Calculated properties

Q: What does DFT-r2SCAN give for GeSi in P-3m1?
A: The shear modulus μ is 62.3 GPa, the tensile modulus is 150 GPa, the Poisson's ratio is 0.20, the density is 3.91 g cm⁻³, the bulk modulus of elasticity is 84.4 GPa and the A^U is 0.22.

Task: estimate the DFT-r2SCAN result for Hf3NbZn8 in R3m.
Answer: shear modulus μ 74.7 GPa, tensile modulus 188 GPa, Poisson's ratio 0.26, density 10.1 g cm⁻³, bulk modulus of elasticity 129 GPa and A^U 0.01

Q: What does DFT-r2SCAN give for Y3In2Al in P4/mmm?
A: The shear modulus μ is 27.6 GPa, the tensile modulus is 72.3 GPa, the Poisson's ratio is 0.31, the density is 5.70 g cm⁻³, the bulk modulus of elasticity is 63.6 GPa and the A^U is 5.0.

Q: What does r²SCAN+rVV10 give for C10H15N3OS in P-1?
A: The shear modulus μ is 6.9 GPa, the tensile modulus is 17.5 GPa, the Poisson's ratio is 0.27, the density is 1.37 g cm⁻³, the bulk modulus of elasticity is 11.5 GPa and the A^U is 2.6.

Q: What does DFT-r2SCAN give for Sc7GaS5 in Cmcm?
A: The shear modulus μ is 54.0 GPa, the tensile modulus is 137 GPa, the Poisson's ratio is 0.27, the density is 3.73 g cm⁻³, the bulk modulus of elasticity is 97.5 GPa and the A^U is 0.42.

Q: What does DFT-r2SCAN give for Sr3CaNb2O9 in P21/c?
A: The shear modulus μ is 68.9 GPa, the tensile modulus is 176 GPa, the Poisson's ratio is 0.28, the density is 5.09 g cm⁻³, the bulk modulus of elasticity is 131 GPa and the A^U is 0.08.

Q: What does DFT-r2SCAN give for KCuPO4 in P21?
A: The shear modulus μ is 24.6 GPa, the tensile modulus is 64.1 GPa, the Poisson's ratio is 0.30, the density is 3.33 g cm⁻³, the bulk modulus of elasticity is 52.4 GPa and the A^U is 0.68.

Task: estimate the DFT-r2SCAN result for TiMnPd2 in I4/mmm.
Answer: shear modulus μ 66.5 GPa, tensile modulus 175 GPa, Poisson's ratio 0.31, density 8.72 g cm⁻³, bulk modulus of elasticity 154 GPa and A^U 1.0

Q: What does r²SCAN+rVV10 give for Ba5Bi2O2 in P4/mmm?
A: The shear modulus μ is 17.4 GPa, the tensile modulus is 45.6 GPa, the Poisson's ratio is 0.31, the density is 6.19 g cm⁻³, the bulk modulus of elasticity is 40.3 GPa and the A^U is 1.7.

Task: estimate the DFT-r2SCAN result for Mg3ZrRh2 in Amm2.
Answer: shear modulus μ 45.4 GPa, tensile modulus 114 GPa, Poisson's ratio 0.26, density 5.70 g cm⁻³, bulk modulus of elasticity 74.1 GPa and A^U 2.0

Task: estimate the DFT-r2SCAN result for CaLa3S4 in Cmmm.
Answer: shear modulus μ 43.4 GPa, tensile modulus 110 GPa, Poisson's ratio 0.27, density 4.87 g cm⁻³, bulk modulus of elasticity 77.8 GPa and A^U 1.5

Task: estimate the DFT-r2SCAN result for NbAl10 in Fd-3m.
Answer: shear modulus μ 43.3 GPa, tensile modulus 113 GPa, Poisson's ratio 0.30, density 3.10 g cm⁻³, bulk modulus of elasticity 93.4 GPa and A^U 2.0

Q: What does DFT-r2SCAN give for LiLaTiO4 in P4/nmm?
A: The shear modulus μ is 59.8 GPa, the tensile modulus is 155 GPa, the Poisson's ratio is 0.30, the density is 4.98 g cm⁻³, the bulk modulus of elasticity is 122 GPa and the A^U is 1.8.

Q: What does DFT-r2SCAN give for Ti3CrC2As2 in P3m1?
A: The shear modulus μ is 107 GPa, the tensile modulus is 264 GPa, the Poisson's ratio is 0.24, the density is 5.94 g cm⁻³, the bulk modulus of elasticity is 166 GPa and the A^U is 0.55.

Q: What does DFT-r2SCAN give for SrPdSn2 in R-3m?
A: The shear modulus μ is 27.1 GPa, the tensile modulus is 70.1 GPa, the Poisson's ratio is 0.29, the density is 6.73 g cm⁻³, the bulk modulus of elasticity is 52.8 GPa and the A^U is 2.2.

Q: What does DFT-r2SCAN give for ZrIn2Al in I4/mmm?
A: The shear modulus μ is 65.1 GPa, the tensile modulus is 158 GPa, the Poisson's ratio is 0.22, the density is 7.00 g cm⁻³, the bulk modulus of elasticity is 92.5 GPa and the A^U is 0.43.